First-principles data

formula  symmetry  theory  remark  mixing energy relative to GeTiO3 and MgTiO3 in the R-3 structure [meV/atom]
MgGeTi2O6  No. 146  rev-vdW-DF2  doubtful: the cell and its end members may not have kept one structure  68.47